ZnMg5O6 in C2/m, #12 by PBE -> shortest O–neighbor distance in the first coordination shell 2.111 angstrom, longest O bond length in the first coordination shell 2.163 angstrom
SnTaBa2O6 in P4/mmm, #123, under biaxial strain of +4.5% in the (001) plane, other dimensions fixed by PBEsol (remark: doubtful: the k-mesh, or the interpolation on it, may be too coarse) -> shortest O–neighbor distance in the first coordination shell 1.886 angstrom, longest O bond length in the first coordination shell 2.278 angstrom
VTiHf2O8 in Cm, #8 by r²SCAN -> shortest O–neighbor distance in the first coordination shell 1.666 angstrom, longest O bond length in the first coordination shell 2.511 angstrom
WSnO5 in Amm2, #38, under biaxial strain of +2% in the (010) plane, other dimensions fixed by PBEsol (remark: doubtful) -> shortest O–neighbor distance in the first coordination shell 1.780 angstrom, longest O bond length in the first coordination shell 2.099 angstrom
ordered InGa0.5Al0.5O3 in Cm, #8 by PBE -> shortest O–neighbor distance in the first coordination shell 1.846 angstrom, longest O bond length in the first coordination shell 2.213 angstrom
TiLi2O3 in C2/c, #15 by PBE -> shortest O–neighbor distance in the first coordination shell 1.968 angstrom, longest O bond length in the first coordination shell 2.325 angstrom
SnCdO3 in C2/m, #12 by PBEsol -> shortest O–neighbor distance in the first coordination shell 1.998 angstrom, longest O bond length in the first coordination shell 2.301 angstrom
VTaO5 in Pm, #6, at p = 3 GPa by r²SCAN (remark: doubtful) -> shortest O–neighbor distance in the first coordination shell 1.664 angstrom, longest O bond length in the first coordination shell 2.127 angstrom